Calculated properties

- CO adsorbed on fluorinated wurtzite ZnO(10-10), with 11.9 F per nm², coverage 0.75 per nm², intact: r2SCAN+rVV10 (remark: the surface is metastable, as it has a lower form; a bond of the surface opens) deformation energy of the surface 4.86 eV, adsorbate strain energy (distortion/interaction analysis) 0.88 eV, E$_{int}$ between the deformed adsorbate and surface -6.17 eV, nonlocal dispersion contribution to the adsorption energy -0.20 eV, adsorption-induced change in zero-point energy 0.12 eV, highest harmonic vibrational frequency of the adsorbate 1470 cm-1
- β-Si3N4 (space group P63/m), Au on Si's site: HSE06 (remark: spin-orbit coupling matters here, and is left out; less sure for a partly filled d or f shell; the host's gap may be too narrow) ε(−3/−2) − E$_{v}$ 3.35 eV, E$_{c}$ − ε(−3/−2) 2.41 eV
- 5-atom W cluster on α-cristobalite SiO$_{2}$(101) at 4.9 Cl nm⁻²: r2SCAN+rVV10 (remark: this method missed its lab check; reactions weren't searched for, so a lower one may exist) ΔE (surface-bond-breaking vs lowest-energy intact configuration) -3.30 eV
- the aqueous cleavage of the Hf-O bond of Hf(OH)3-OHf(OH)3 (a cluster model of HfO2) by H2PO4⁻, 3 further explicit waters, etchant at 1 mol/L, a path on which the metal first binds the new group: r2SCAN-D4/SMD//B3LYP-D4 (remark: this method missed its lab check; the metal has fewer neighbors than in many solids, so may react far more easily than its film; the metal may hold too few waters; ωB97M-V's barriers on metals are below measured ones; forms with a further bridge, which can be much lower, were left out) largest free energy barrier at 25 °C measured from the reactants or any preceding minimum 68.2 kJ/mol, decadic logarithm of the Eyring–Polanyi rate per bond in s⁻¹ at 25 °C with etchant at 1 mol dm⁻³ 0.9
- a-HfO$_{2}$, one He atom, at one cell's bottleneck, in a ring of 4 Hf and 4 O atoms, centred 1.2 Å from the nearest atom of the undisturbed glass, closest contact He to Hf 2.06 Å, at the transition state: r2SCAN+rVV10 (remark: a learned potential made the glass; bonds of the glass change) highest harmonic normal-mode frequency of the gas species with the glass network fixed 750 cm-1, 2nd highest harmonic vibrational wavenumber of the guest in the rigid glass 480 cm-1
- diamond cubic Si (space group Fd-3m), Cl on Si's site, charge +2, spin 1/2, about C2v symmetry, nucleus: Si with 4 Si at 2.35 to 2.36 Å, 5.68 Å from the atom with the most spin, mean of 2 alike: DD-PBE0 on HSE06 geometries (remark: the isotropic part lacks core polarization) isotropic ²⁹Si hyperfine parameter A$_{iso}$ -11.2 MHz, ²⁹Si anisotropic hyperfine parameter b (with A∥ = a + 2b) -0.49 MHz
- oxygen vacancy (V_O) close to the interface between amorphous La$_{2}$O$_{3}$ and amorphous HfO$_{2}$, 3.5 Å into the amorphous La2O3 from interface 2, at a site bonded to 4 La: HSE06 (remark: one site in one model; a nearby site is lower; a lower state of another sort isn't counted; not converged with the cell's size; a lower structure may be missing; this method missed its lab check) ε(+2/+1) − E$_{VBM}$, a-La$_{2}$O$_{3}$ 3.65 eV, E$_{CBM}$(a-La$_{2}$O$_{3}$) − ε(+2/+1) 1.07 eV, ε(+2/+1) − E$_{VBM}$, a-HfO$_{2}$ 4.37 eV, E$_{CBM}$(a-HfO$_{2}$) − ε(+2/+1) 1.18 eV
- HfZrO$_{4}$ (HZO) (space group Pc), $\mathrm{W_{Hf}}$ defect, net spin 1 μB at charge +1 and 2 μB at charge 0: DD-r2SCAN (remark: the host also self-traps holes; such values missed their lab check) vertical photoluminescence energy for hole capture at charge 0 2.72 eV, optical ionization energy (vertical) for hole detrapping from charge +1 4.67 eV
- amorphous InGaZnO$_{4}$, O atom (bonded to 2 In and 2 Ga; 3.73 Å from the defect) at an O vacancy (charge 0; the missing O was bonded to 3 In and 1 Ga; nearest metals In at 1.7 Å, In at 2.2 Å, Ga at 2.2 Å, In at 2.3 Å and Ga at 3.5 Å): HSE06 on r2SCAN geometries (remark: such values missed their lab check; a learned potential made the glass; it may ionize in a larger cell) electric quadrupole coupling constant C_Q of the O-17 nucleus -1.81 MHz
- gaseous ScCl3(OMe2)⁺, doublet, cation of: trichloro(dimethyl ether)scandium: ωB97X-D3(BJ) zero point energy (ZPE) 2.343 eV
- Ru(0001) with adsorbed Ru(PF$_{3}$)$_{4}$: rev-vdW-DF2 (remark: some starts fell apart, so it may be short-lived) shortest Ru(adsorbate)–Ru(surface) bond length 2.65 Å, shortest P–Ru bond length between adsorbate and surface 2.34 Å, shortest F–Ru bond length between adsorbate and surface 2.30 Å, longest Ru-P bond length in the adsorbate 2.44 Å, longest F-P bond length in the adsorbate 1.69 Å
- an O vacancy near the interface of SiO2 on 4H-SiC(1-100), 4.6 Å into the amorphous SiO2 from interface 2, at a site bonded to 2 Si: r²SCAN (remark: one site in one model; one charge is only metastable; the same calculation in HSE06 missed its lab check) trap energy E$_{T}$ − E$_{V}$ for the 0/-1 transition, with E$_{V}$ of 4H-SiC 2.89 eV, trap energy E$_{T}$ − E$_{V}$ for the -1/-2 transition, with E$_{V}$ of 4H-SiC 3.44 eV
- the gas-phase dissociative electron attachment e⁻ + Rh(C4H6) → Rh⁻ + 1,3-C4H6, ligand: butadiene: CCSD(T)//ωB97X-D3(BJ) (remark: not checked against measurements; some of this molecule's thresholds have a large triples correction; an atom's spin-orbit lowering may be too small) thermodynamic threshold (T = 0 K) 1.02 eV
- NiAl (nickel monoaluminide) (space group Pm$\bar{3}$m), unsupported (110) film with a thickness of 0.61 nm, made, 3 atomic layers, with 8.6 O atoms/nm² adsorbed in an ordered layer on the top face, 300 K, current along [001]: PBEsol on rescaled r2SCAN geometries (remark: not checked against measurements) conductance per unit width in the ballistic limit (Fermi energy shifted by -0.2 eV) 6.65 G₀/nm, conductance per unit width in the ballistic limit (Fermi energy shifted by -0.1 eV) 6.74 G₀/nm, conductance per unit width in the ballistic limit (Fermi energy shifted by +0.1 eV) 5.36 G₀/nm, conductance per unit width in the ballistic limit (Fermi energy shifted by +0.2 eV) 4.59 G₀/nm
- the reaction Rh(C2H4)2(Cp)* → Rh(cyclo[CCHCHCHCH])(C2H4)2* + H* on Rh(111) precovered with 12.7 H per nm², 1.57 nm² cell: r2SCAN+rVV10//rev-vdW-DF2 (remark: the same calculation in rev-vdW-DF2 missed its lab check on clean surfaces' barriers; the slab's lower magnetic state isn't used) barrier height from the adsorbed reactant to the transition state 0.47 eV, TS energy shift, covered minus clean surface, gas-referenced 0.21 eV
- hydroxylated ($\bar{1}$11) surface of monoclinic ZrO$_{2}$, with 4.5 bridging OH groups per nm², tetrakis(dimethylamido)hafnium adsorbed on a full inhibitor layer of (dimethylamino)trimethylsilane (bound by SiMe3(NMe2) + H* → SiC3H9* + C2H7N; 3.0 per nm²), less one molecule per cell,, 1.33 nm² cell: transition-state theory on HSE06-D3(BJ)//r2SCAN+rVV10 (remark: not checked against measurements; with estimated vibrations) 150 °C rate constant for desorption as the intact molecule, as log10(k/s⁻¹) 11.5
- aqueous conversion of [Pb(H2O)6]²⁺ (distorted pentagonal pyramidal, singlet) to [Pb(H2O)4]²⁺ (seesaw, singlet), balanced by liquid water: LC-ωPBE-D3(BJ)/SMD//B3LYP-D4 with no outer waters (remark: not checked against measurements) ΔG° at 25 °C -10.1 kJ/mol
- amorphous Ga$_{2}$O$_{3}$, Ga atom (bonded to 5 O; to 4 O without the defect; 3.56 Å from the defect) at an O vacancy (charge +2; the missing O was bonded to 3 Ga; nearest metals Ga at 1.9 Å, Ga at 2.1 Å, Ga at 2.3 Å, Ga at 3.0 Å and Ga at 3.1 Å): LAK on r2SCAN geometries (remark: such values missed their lab check; a learned potential made the glass; includes a lasting rearrangement of the glass) C_Q (e²qQ/h) of ⁷¹Ga 16.4 MHz
- CuAl$_{2}$ (copper dialuminide) (space group I4/mcm), freestanding NW (wire axis ∥ [001], D = 1.91 nm), 96 atoms per repeat, as Al64Cu32, 300 K, current along the wire: RPBE on rescaled r2SCAN geometries (remark: not checked against measurements; the k-mesh may miscount a channel) Sharvin conductance 23.6 G₀, Sharvin conductance per unit area 0.611 ×10¹⁵ S/m², bulk-normalized ballistic conductance per area 0.541, electrical conductivity normalized to the bulk value for the same constant relaxation time 0.304
- the gas-phase dissociative ionization e⁻ + CHBr2 → CHBr + Br⁺ + 2 e⁻: ωB97M-V//ωB97X-D3(BJ) (remark: not checked against measurements; a ground state's spin is unsure) thermodynamic threshold (T = 0 K) 14.61 eV
- wurtzite AlN with 4.17% Zn and 4.17% Ge on the cation sublattice, stress-free, one quasi-random Al44Zn2Ge2N48 cell: HSE06 (remark: not checked against measurements) lattice parameter a 3.111 Å, cell length c 4.989 Å
- BO adsorbed on Al/Co-terminated CoAl(110): rev-vdW-DF2 Bader charge on the adsorbate (net) -0.67 e, ΔΦ upon adsorption (1 adsorbate per 0.91 nm²) 0.40 eV, highest harmonic wavenumber of the adsorbate 1560 cm-1
- (11$\bar{2}$0) 180° domain wall in wurtzite Al$_{0.667}$Gd$_{0.333}$N, the armchair inversion boundary, one random arrangement of 240 sites: r2SCAN+rVV10 Al mean bond length (domain interior) 1.937 Å, Gd mean bond length (domain interior) 2.280 Å, mean bond distance around Al atoms at the domain wall 1.929 Å, mean bond distance around Gd atoms at the domain wall 2.308 Å
- Mn on the Sc site at the Σ5 (210)[001] symmetric tilt grain boundary of L1_2 Al$_{3}$Sc, 2.68 solute atoms per nm²: r2SCAN + Landauer transport (remark: this method missed its lab check on pure metals' clean boundaries; what a magnetic solute adds depends strongly on the functional; may not be converged) RA_↑ 4.49 fΩ m², specific resistance of the spin-down channel 3.41 fΩ m²